Relaxed structures from a DFT study of Cr on Al's site in LaAlO3 (R-3c)

They can include metastable forms and reference structures, such as a clean host or a free molecule. Learned potentials proposed many of the starting structures, and made any amorphous part.

A periodic cell (Al31CrLa32O96, net moment 3 μB), relaxed in DD-r2SCAN (22.6% exact exchange):
160
Lattice="0 0 -13.0462 0 -12.3347 4.3487 -10.6821 6.1673 4.3487" pbc="T T T"
O -1.408 -0.635 -11.955
O -1.243 -7.073 -9.774
La -2.661 -4.617 -9.782
O -0.145 -4.625 -9.784
O -1.262 -2.186 -9.784
La -5.341 0.004 -9.782
O -2.819 0 -9.782
La -0.004 -0.001 -9.786
O -6.597 2.182 -9.776
La -8.012 4.626 -9.782
Al -2.656 -7.715 -8.686
Al -5.344 -3.068 -8.686
Al -0.001 -3.084 -8.697
Al -2.671 1.542 -8.697
O -1.412 -8.618 -7.606
La -5.342 -6.167 -7.604
O -2.51 -6.173 -7.594
O -4.079 -3.985 -7.609
O -6.753 -3.712 -7.595
O -1.409 -3.728 -7.611
La -8.015 -1.539 -7.608
O -5.185 -1.538 -7.607
La -2.669 -1.541 -7.608
O -6.755 0.637 -7.609
O -1.419 0.641 -7.604
O -4.085 0.905 -7.611
O -7.865 3.082 -7.607
La -5.342 3.085 -7.611
O -9.422 5.263 -7.616
Al -0.001 -9.251 -6.523
Al -8.012 -4.624 -6.521
Al -2.67 -4.626 -6.521
Al -10.68 -0.001 -6.522
Al -5.342 0 -6.523
Al -0.003 0.001 -6.524
Al -8.014 4.626 -6.524
O -1.258 -10.155 -5.434
O -3.93 -9.894 -5.439
O -5.486 -7.708 -5.435
La -2.672 -7.709 -5.434
O -0.155 -7.709 -5.435
O -3.934 -5.523 -5.434
O -6.603 -5.271 -5.436
O -1.261 -5.263 -5.429
La -10.68 -3.086 -5.434
O -8.164 -3.087 -5.428
La -5.341 -3.085 -5.434
O -2.819 -3.082 -5.438
La -0.005 -3.085 -5.434
O -6.599 -0.905 -5.434
O -1.26 -0.899 -5.433
O -9.265 -0.641 -5.441
O -3.929 -0.637 -5.436
La -8.015 1.541 -5.437
O -5.498 1.538 -5.438
La -2.669 1.54 -5.438
O -9.274 3.728 -5.434
Al -5.34 3.068 -4.359
Al -5.342 -6.167 -4.348
Al -0.001 -6.167 -4.348
Al -8.012 -1.542 -4.348
Al -2.671 -1.542 -4.348
O -2.519 -9.248 -3.268
La -0.004 -9.248 -3.263
O -4.08 -7.064 -3.26
O -6.75 -6.812 -3.262
O -1.409 -6.809 -3.259
O -10.529 -4.625 -3.261
La -8.011 -4.626 -3.263
O -5.197 -4.626 -3.261
La -2.672 -4.626 -3.263
O -6.754 -2.44 -3.257
O -1.414 -2.447 -3.26
O -9.426 -2.179 -3.262
O -4.086 -2.182 -3.269
La -10.68 0.001 -3.259
O -7.864 0.001 -3.263
La -5.343 -0.004 -3.263
O -2.518 -0.006 -3.256
La -0.002 0.002 -3.26
O -9.421 2.187 -3.261
O -4.078 2.166 -3.269
O -6.753 2.44 -3.259
O -10.538 4.625 -3.261
La -8.023 4.617 -3.263
Al -2.671 -7.711 -2.175
Al -5.34 -3.083 -2.175
Al -0.001 -3.084 -2.174
Al -8.014 1.54 -2.173
Al -2.67 1.539 -2.175
O -0.146 -10.793 -1.086
O -3.93 -8.623 -1.101
O -1.262 -8.354 -1.087
O -6.605 -8.35 -1.087
O -8.173 -6.161 -1.102
La -5.342 -6.167 -1.092
O -2.819 -6.17 -1.086
O -6.599 -3.981 -1.085
O -1.253 -3.989 -1.088
O -9.272 -3.716 -1.09
O -3.92 -3.718 -1.103
La -8.011 -1.539 -1.088
O -5.487 -1.542 -1.086
La -2.67 -1.539 -1.089
O -0.154 -1.542 -1.086
O -9.275 0.635 -1.091
O -3.933 0.645 -1.085
O -6.603 0.897 -1.087
O -8.174 3.071 -1.077
La -5.34 3.071 -1.085
Al -0.001 -9.251 0.001
Al -8.027 -4.619 -0.01
Al -2.659 -4.616 -0.01
Al -5.342 0 0.001
Al 0 0 0
Al -8.025 4.616 0.011
O -1.409 -9.896 1.087
O -5.163 -7.749 1.061
La -2.659 -7.714 1.086
O -6.802 -5.532 1.062
O -1.41 -5.525 1.092
O -9.44 -5.262 1.077
O -4.063 -5.221 1.06
O -7.865 -3.083 1.091
La -5.344 -3.07 1.086
O -2.51 -3.071 1.078
O -9.422 -0.9 1.087
O -4.08 -0.896 1.088
O -6.751 -0.645 1.086
O -10.529 1.542 1.087
La -8.013 1.539 1.09
O -5.197 1.542 1.087
La -2.672 1.539 1.089
O -6.764 3.718 1.104
O -9.43 3.989 1.089
Cr -5.342 -6.167 2.175
Al -8.013 -1.539 2.176
Al -2.669 -1.54 2.174
Al -5.343 3.083 2.176
O -1.261 -11.435 3.263
O -2.818 -9.252 3.259
O -6.62 -7.113 3.29
O -9.274 -6.81 3.258
O -3.882 -6.802 3.288
La -8.024 -4.621 3.264
O -5.521 -4.586 3.289
O -9.275 -2.439 3.263
O -3.931 -2.44 3.26
O -6.606 -2.166 3.271
La -10.681 -0.002 3.261
O -8.165 0.006 3.257
O -9.269 2.447 3.261
Al -8.012 1.542 4.349
O -4.084 -8.353 5.435
O -7.865 -6.164 5.436
O -9.421 -3.981 5.437
O -10.538 -1.542 5.435
O -9.423 0.899 5.434
La -10.679 3.085 5.435
O -9.274 -5.526 7.609

A periodic cell (Al31CrLa32O96, charge +2, net moment 1 μB), relaxed in r2SCAN:
160
Lattice="0 0 -13.1111 0 -12.3986 4.3704 -10.7375 6.1993 4.3704" pbc="T T T"
O -1.409 -0.656 -12.015
La -0.054 -0.026 -9.868
O -1.268 -7.1 -9.833
La -2.672 -4.65 -9.823
O -0.148 -4.643 -9.836
O -1.274 -2.197 -9.827
La -5.364 0.008 -9.825
O -2.818 0.007 -9.842
Al -5.368 -3.098 -8.737
O -1.424 -8.664 -7.662
La -0.004 -6.192 -7.654
O -4.096 -4.012 -7.662
O -6.78 0.632 -7.655
O -1.379 0.647 -7.665
La -5.362 3.086 -7.657
O -9.464 5.287 -7.656
La -5.363 -6.204 -7.638
O -2.528 -6.203 -7.633
O -1.404 -3.739 -7.639
O -5.215 -1.561 -7.632
La -2.693 -1.552 -7.643
La -8.053 -1.542 -7.637
O -9.469 0.901 -7.646
O -4.085 0.89 -7.65
O -7.892 3.085 -7.642
Al -0.028 -9.285 -6.576
Al -2.685 -4.645 -6.552
Al -5.365 -0.002 -6.552
Al -8.053 4.619 -6.576
Al -0.029 -0.021 -6.531
O -1.249 -10.193 -5.455
O -3.949 -9.942 -5.459
O -5.524 -7.744 -5.462
La -2.696 -7.74 -5.47
O -0.151 -7.744 -5.475
O -9.325 -5.544 -5.461
O -3.964 -5.539 -5.452
O -8.205 -3.098 -5.465
La -5.365 -3.099 -5.472
O -2.845 -3.09 -5.473
La -0.004 -3.112 -5.454
O -1.27 -0.905 -5.461
O -9.323 -0.646 -5.453
O -3.951 -0.632 -5.451
La -8.055 1.539 -5.469
O -5.521 1.561 -5.478
La -2.69 1.552 -5.457
O -9.32 3.763 -5.467
O -6.646 -5.29 -5.446
O -1.278 -5.287 -5.445
O -6.634 -0.905 -5.446
Al -2.677 -10.848 -4.372
Al -5.375 -6.199 -4.362
Al -0.003 -6.196 -4.37
Al -8.056 -1.555 -4.363
Al -2.685 -1.55 -4.37
Al -10.733 3.105 -4.372
Al -5.367 3.096 -4.37
O -2.539 -9.306 -3.267
La -0.051 -9.25 -3.264
O -4.102 -7.104 -3.278
O -1.407 -6.866 -3.278
O -6.792 -6.843 -3.257
O -10.578 -4.658 -3.255
La -8.067 -4.658 -3.34
La -2.68 -4.652 -3.282
O -6.798 -2.483 -3.252
O -1.419 -2.468 -3.289
O -9.471 -2.21 -3.267
O -4.1 -2.194 -3.279
O -7.908 -0.012 -3.261
La -5.366 0.012 -3.285
O -2.525 -0.01 -3.267
La -0.005 -0.001 -3.268
O -9.456 2.206 -3.289
O -4.092 2.187 -3.295
O -6.774 2.436 -3.276
La -8.046 4.585 -3.264
O -10.563 4.676 -3.285
O -5.238 -4.657 -3.238
Al -2.685 -7.749 -2.185
Al -5.341 -3.079 -2.209
Al -0.005 -3.097 -2.188
Al -8.054 1.55 -2.185
Al -2.685 1.545 -2.188
O -0.131 -10.841 -1.131
O -3.962 -8.633 -1.091
O -6.649 -8.377 -1.074
O -1.268 -8.394 -1.092
O -8.233 -6.164 -1.099
La -5.319 -6.248 -1.105
O -2.831 -6.193 -1.102
La -0.008 -6.185 -1.083
O -1.285 -3.99 -1.09
O -9.299 -3.721 -1.059
O -3.991 -3.747 -1.074
O -5.545 -1.576 -1.084
La -8.061 -1.486 -1.105
La -2.677 -1.548 -1.096
O -0.155 -1.538 -1.108
O -3.966 0.639 -1.1
O -9.333 0.664 -1.094
O -6.651 0.894 -1.081
O -8.199 3.112 -1.108
La -5.366 3.092 -1.085
O -6.698 -4.039 -1.047
Al -2.693 -4.65 0.003
Cr -8.054 -4.649 0
Al -5.374 -0.005 0.002
Al -0.002 -0.001 -0.002
O -9.41 -5.26 1.048
O -1.406 -9.959 1.083
O -5.219 -7.754 1.106
La -2.674 -7.758 1.1
O -6.808 -5.578 1.06
O -1.421 -5.556 1.089
O -4.121 -5.306 1.086
O -7.874 -3.135 1.1
La -5.316 -3.074 1.129
O -2.552 -3.106 1.102
La -0.006 -3.108 1.086
O -9.458 -0.922 1.075
O -4.096 -0.903 1.087
O -6.788 -0.664 1.098
O -10.586 1.539 1.108
O -5.222 1.543 1.097
La -2.698 1.55 1.083
La -8.052 1.56 1.1
O -6.784 3.745 1.084
O -9.473 4.005 1.076
Al -5.342 -6.213 2.207
Al 0 -6.199 2.186
Al -8.055 -1.519 2.207
Al -2.685 -1.55 2.186
Al -5.37 3.1 2.185
O -1.274 -11.486 3.293
O -2.842 -9.295 3.263
La -0.007 -9.294 3.268
O -6.637 -7.089 3.268
O -9.309 -6.816 3.253
O -3.946 -6.834 3.293
La -8.04 -4.641 3.341
O -5.529 -4.641 3.256
O -9.315 -2.456 3.258
O -3.961 -2.443 3.275
O -6.644 -2.187 3.286
O -8.215 0.014 3.273
O -6.638 2.198 3.276
O -9.328 2.467 3.286
La -8.055 4.642 3.268
Al -8.051 -7.744 4.364
Al -2.685 -7.749 4.371
Al -10.733 -3.1 4.363
Al -8.054 1.55 4.371
O -9.461 -4.009 5.447
O -4.102 -8.399 5.463
O -7.902 -6.201 5.466
O -6.783 -3.755 5.462
O -10.584 -1.555 5.463
Al -8.054 -4.65 6.556

A periodic cell (Al31CrLa32O96, charge +1, net moment 2 μB), relaxed in r2SCAN:
160
Lattice="0 0 -13.1111 0 -12.3986 4.3704 -10.7375 6.1993 4.3704" pbc="T T T"
O -1.407 -0.645 -12.005
La -0.028 -0.023 -9.851
O -0.17 -4.658 -9.824
La -2.68 -4.648 -9.828
O -1.278 -2.199 -9.824
La -5.365 0.007 -9.827
O -2.836 0 -9.831
Al -5.37 -3.096 -8.738
Al -0.001 -3.104 -8.742
O -1.415 -8.663 -7.661
La 0 -6.197 -7.65
O -4.095 -4.013 -7.666
O -6.777 0.636 -7.659
O -1.395 0.643 -7.66
O -7.88 3.092 -7.654
La -5.364 3.091 -7.654
O -9.463 5.276 -7.672
O -4.095 -8.383 -7.635
La -5.367 -6.201 -7.643
O -2.515 -6.198 -7.648
O -6.78 -3.741 -7.636
O -1.407 -3.735 -7.63
O -5.2 -1.554 -7.638
La -2.688 -1.551 -7.645
La -8.053 -1.544 -7.64
O -9.466 0.912 -7.63
O -4.088 0.906 -7.637
Al -0.019 -9.291 -6.569
Al -2.685 -4.649 -6.555
Al -5.366 -0.002 -6.552
Al -8.055 4.626 -6.571
Al -0.017 -0.011 -6.542
O -1.254 -10.209 -5.467
O -3.95 -9.942 -5.455
O -5.532 -7.752 -5.46
O -0.161 -7.754 -5.46
La -2.69 -7.745 -5.466
O -3.962 -5.56 -5.476
O -8.216 -3.105 -5.455
La -5.368 -3.1 -5.467
O -2.855 -3.101 -5.463
La -0.004 -3.107 -5.459
O -6.641 -0.913 -5.464
O -1.274 -0.917 -5.474
La -8.055 1.539 -5.467
O -5.531 1.55 -5.464
La -2.689 1.55 -5.459
O -9.33 3.725 -5.486
O -6.646 -5.293 -5.45
O -1.277 -5.292 -5.447
O -9.329 -0.648 -5.445
O -3.955 -0.637 -5.448
Al -2.677 -10.849 -4.37
Al -5.369 -6.201 -4.371
Al -0.001 -6.197 -4.368
Al -8.054 -1.556 -4.362
Al -2.685 -1.55 -4.37
Al -5.369 3.097 -4.371
O -2.521 -9.299 -3.277
La -0.026 -9.268 -3.259
O -4.095 -7.106 -3.286
O -6.78 -6.842 -3.262
O -1.407 -6.847 -3.264
O -10.563 -4.654 -3.266
La -8.053 -4.663 -3.312
La -2.681 -4.65 -3.281
O -5.208 -4.649 -3.273
O -6.786 -2.472 -3.27
O -1.415 -2.463 -3.292
O -9.462 -2.199 -3.251
O -4.096 -2.183 -3.265
O -7.893 -0.005 -3.271
La -5.366 0.007 -3.281
O -2.515 0.001 -3.277
La -0.002 0 -3.273
O -9.458 2.197 -3.29
O -4.093 2.192 -3.293
O -6.776 2.453 -3.266
La -8.058 4.608 -3.279
O -10.565 4.661 -3.289
Al -2.685 -7.749 -2.185
Al -5.353 -3.088 -2.198
Al -0.004 -3.097 -2.187
Al -8.054 1.55 -2.185
Al -2.685 1.55 -2.184
O -0.162 -10.849 -1.096
O -3.964 -8.652 -1.105
O -6.648 -8.391 -1.08
O -1.275 -8.392 -1.083
O -8.254 -6.223 -1.107
La -5.344 -6.231 -1.11
O -2.849 -6.2 -1.092
La -0.006 -6.191 -1.085
O -6.656 -4.037 -1.103
O -1.282 -4.006 -1.103
O -9.309 -3.731 -1.062
O -3.975 -3.743 -1.08
O -5.543 -1.561 -1.081
La -8.05 -1.508 -1.09
La -2.682 -1.548 -1.095
O -0.17 -1.546 -1.101
O -9.331 0.647 -1.104
O -3.963 0.635 -1.109
O -6.649 0.903 -1.079
O -8.215 3.104 -1.098
La -5.37 3.097 -1.09
Al -0.001 -9.297 0.002
Cr -8.054 -4.649 0.001
Al -2.693 -4.649 0.001
Al -5.369 0.004 0.003
Al -0.001 -0.003 -0.002
O -1.408 -9.939 1.106
La -2.68 -7.753 1.097
O -5.209 -7.744 1.091
O -6.798 -5.568 1.063
O -1.42 -5.557 1.086
O -9.452 -5.262 1.104
O -4.117 -5.289 1.098
O -7.854 -3.076 1.108
La -5.342 -3.076 1.111
O -2.534 -3.099 1.092
La -0.005 -3.106 1.088
O -9.46 -0.908 1.081
O -4.092 -0.9 1.084
O -6.777 -0.625 1.116
La -2.69 1.548 1.088
O -10.576 1.55 1.095
La -8.053 1.561 1.098
O -5.2 1.559 1.085
O -6.778 3.748 1.076
O -9.466 4.013 1.095
Al -5.352 -6.207 2.199
Al -0.004 -6.202 2.189
Al -8.052 -1.526 2.202
Al -2.685 -1.55 2.186
O -1.275 -11.485 3.296
O -2.855 -9.3 3.278
La -0.003 -9.298 3.274
O -6.645 -7.1 3.252
O -1.275 -7.116 3.266
O -9.322 -6.827 3.271
O -3.955 -6.836 3.292
La -8.054 -4.636 3.314
O -5.544 -4.645 3.267
O -9.328 -2.457 3.264
O -3.963 -2.455 3.265
O -6.645 -2.177 3.303
O -8.228 0.008 3.284
O -6.642 2.188 3.261
O -9.331 2.464 3.29
La -8.054 4.644 3.271
Al -8.054 -7.743 4.363
Al -2.685 -7.749 4.371
Al -8.054 1.55 4.371
O -7.892 -6.194 5.456
O -9.461 -4.006 5.451
O -10.576 -1.547 5.461
Al -5.366 -9.297 6.553
Al -8.054 -4.649 6.556
O -9.327 -5.558 7.637

A periodic cell (Al31CrLa32O96, net moment 3 μB), relaxed in r2SCAN:
160
Lattice="0 0 -13.1111 0 -12.3986 4.3704 -10.7375 6.1993 4.3704" pbc="T T T"
O -1.421 -0.628 -12.013
O -1.244 -7.119 -9.822
La -2.677 -4.642 -9.833
O -0.158 -4.648 -9.834
O -1.263 -2.187 -9.832
La -5.369 0.005 -9.831
O -2.846 0 -9.831
La -0.004 -0.001 -9.835
O -6.626 2.184 -9.824
Al -2.669 -7.757 -8.728
Al -5.371 -3.082 -8.728
Al -0.001 -3.1 -8.74
Al -2.685 1.55 -8.74
O -9.476 5.279 -7.655
O -1.425 -8.675 -7.645
O -2.511 -6.207 -7.631
O -4.105 -4.017 -7.649
O -6.793 -3.721 -7.633
O -1.422 -3.738 -7.649
O -5.198 -1.546 -7.644
La -2.682 -1.549 -7.646
O -6.796 0.628 -7.648
O -1.432 0.633 -7.642
O -4.112 0.92 -7.649
La -10.734 3.101 -7.649
O -7.893 3.096 -7.643
Al -0.001 -9.299 -6.555
Al -2.684 -4.65 -6.554
Al -8.054 -4.648 -6.554
Al -10.736 -0.001 -6.554
Al -5.369 0 -6.555
Al -0.003 0.001 -6.556
Al -8.055 4.65 -6.556
O -1.258 -10.219 -5.461
O -3.944 -9.935 -5.466
La -8.052 -7.748 -5.461
O -5.527 -7.748 -5.463
La -2.687 -7.748 -5.46
O -0.169 -7.748 -5.463
O -3.948 -5.56 -5.461
O -6.632 -5.288 -5.462
O -1.263 -5.279 -5.455
La -10.735 -3.103 -5.461
O -8.219 -3.102 -5.456
La -5.369 -3.101 -5.46
O -2.846 -3.096 -5.467
La -0.005 -3.101 -5.461
O -6.627 -0.92 -5.461
O -1.261 -0.914 -5.459
O -9.307 -0.633 -5.468
O -3.943 -0.628 -5.462
La -8.057 1.549 -5.464
O -5.541 1.546 -5.466
La -2.682 1.548 -5.465
O -9.317 3.738 -5.461
Al -5.369 -6.199 -4.37
Al -0.001 -6.199 -4.37
Al -8.054 -1.55 -4.37
Al -2.685 -1.55 -4.37
Al -5.368 3.082 -4.382
La -5.37 -9.297 -3.279
O -2.52 -9.296 -3.284
La -0.004 -9.296 -3.279
O -4.107 -7.111 -3.277
O -6.79 -6.838 -3.278
O -1.422 -6.834 -3.275
O -10.57 -4.65 -3.276
La -8.052 -4.65 -3.279
O -5.212 -4.651 -3.276
La -2.686 -4.65 -3.279
O -6.795 -2.464 -3.274
O -1.428 -2.471 -3.277
O -9.481 -2.18 -3.279
O -4.113 -2.184 -3.286
La -10.735 0.002 -3.275
O -7.892 0 -3.279
La -5.37 -0.005 -3.279
O -2.519 -0.007 -3.271
La -0.003 0.003 -3.276
O -9.475 2.187 -3.278
O -4.105 2.166 -3.287
O -6.793 2.463 -3.274
O -10.581 4.648 -3.276
La -8.062 4.642 -3.277
Al -2.685 -7.751 -2.186
Al -5.368 -3.099 -2.186
Al -0.001 -3.1 -2.185
Al -8.056 1.548 -2.184
Al -2.684 1.547 -2.186
O -0.159 -10.848 -1.092
O -3.946 -8.678 -1.107
O -6.634 -8.382 -1.09
O -1.264 -8.387 -1.091
O -8.228 -6.192 -1.109
La -5.369 -6.199 -1.093
O -2.846 -6.202 -1.091
O -6.627 -4.012 -1.089
O -1.253 -4.02 -1.094
O -9.314 -3.723 -1.095
O -3.934 -3.727 -1.108
La -8.052 -1.547 -1.094
O -5.527 -1.549 -1.092
La -2.685 -1.546 -1.094
O -0.168 -1.55 -1.092
O -9.318 0.628 -1.097
O -3.948 0.639 -1.09
O -6.632 0.912 -1.092
O -8.229 3.088 -1.083
La -5.367 3.089 -1.092
Al -0.001 -9.299 0.001
Al -8.07 -4.642 -0.011
Al -2.671 -4.639 -0.011
Al -5.369 0 0.001
Al 0 0 0
Al -8.068 4.639 0.012
O -1.422 -9.938 1.092
O -5.176 -7.789 1.068
La -2.675 -7.753 1.093
O -6.843 -5.573 1.067
O -1.423 -5.564 1.097
O -9.494 -5.279 1.082
O -4.091 -5.237 1.066
O -7.893 -3.1 1.098
La -5.371 -3.089 1.093
O -2.51 -3.088 1.084
O -9.476 -0.916 1.091
O -4.107 -0.912 1.093
O -6.791 -0.639 1.091
O -10.57 1.55 1.094
La -8.054 1.546 1.095
O -5.212 1.549 1.093
La -2.686 1.547 1.095
O -6.805 3.727 1.109
O -9.486 4.02 1.095
Cr -5.369 -6.199 2.186
Al -8.054 -1.547 2.187
Al -2.683 -1.548 2.185
Al -5.371 3.099 2.187
O -1.262 -11.483 3.281
O -2.846 -9.298 3.274
O -6.648 -7.161 3.306
O -9.315 -6.834 3.275
O -3.896 -6.825 3.305
La -8.064 -4.646 3.279
O -5.563 -4.609 3.304
O -9.317 -2.461 3.279
O -3.946 -2.463 3.275
O -6.634 -2.166 3.288
La -10.736 -0.003 3.277
O -8.22 0.007 3.272
O -9.311 2.471 3.278
Al -8.054 1.55 4.371
O -4.111 -8.387 5.461
O -7.893 -6.197 5.463
La -5.369 -6.199 5.465
O -9.475 -4.012 5.463
O -10.58 -1.55 5.463
La -8.057 -1.548 5.466
O -9.478 0.914 5.46
O -9.317 -5.565 7.646
